Calculated properties

| compound | space group | case | functional | remark | result |
|---|---|---|---|---|---|
| freestanding (001)-oriented brookite (Pbca) TiO2 film 6 cation layers thick | - | indices w.r.t. 9.2×5.4×5.1 Å cell, O swapped for 2 F on both sides, 1× per side per 50 Å² | r2SCAN+rVV10 | not checked against measurements; the k-mesh can miss a band edge | EA (bulk band edge, mean of both faces) 5.06 eV |
| Ru | Fm-3m | slip by 1/6[11-2] on (111), under 2% tensile biaxial strain in the plane | r2SCAN meta-GGA | - | magnitude of the slip displacement vector 1.576 angstrom |